Calculated properties

The (11-20) facet of SrCaRhGa [No. 160] (6.4-Å-thick slab) was studied in r2SCAN, where its DOS within ~0.2 eV of E<sub>F</sub> equals 0.770 states/eV per atom.

V<sub>2</sub>Ru<sub>3</sub> [No. 139] was studied in PBEsol, where its DOS within ~0.4 eV of E<sub>F</sub> equals 0.925 states/eV per atom.

Within r2SCAN, the (001) facet of SbAlTe<sub>3</sub> [No. 2] (21.5-Å-thick slab) is found to have an ionization energy of 4.4 eV.

Within HSE06, a neutral Ge-on-Pt antisite defect in Pt<sub>3</sub>Pd<sub>3</sub>GeSi<sub>2</sub> [No. 143] (pure-element reservoirs, 27-atom supercell) (remark: doubtful: it includes the strain energy of another functional's geometry) is found to have a formation energy E<sub>f</sub> of 3.2 eV.

Within PET-OMat-S (machine-learned potential), Fe<sub>2</sub>Co<sub>3</sub>Pd [No. 156] is found to have an isotropic shear modulus μ (Hill approximation) of 56.79 GPa, a VRH-averaged elastic modulus E of 144.6 GPa, an elastic stiffness constant C<sub>11</sub> of 198.7 GPa, an elastic stiffness constant C<sub>12</sub> of 89.37 GPa, an elastic stiffness constant C<sub>13</sub> of 41.41 GPa and an elastic stiffness constant C<sub>33</sub> of 216.4 GPa.

A sheet of HfSeTe [Pm] (2 layers) was studied in r2SCAN+rVV10+SOC, where its WF equals 4.9 eV.

Within PBEsol, the (11-20) surface of MoN2 [P-6m2] (11.5 Å film) is found to have a surface formation energy of 3.3 J/m2.

Within vdW-DF2, LaGaOSe<sub>2</sub> [No. 29] is found to have a computed widest DOS gap near the Fermi level E<sub>F</sub> of 1.717 eV and a computed E<sub>LUMO</sub> − E<sub>HOMO</sub> of 1.717 eV.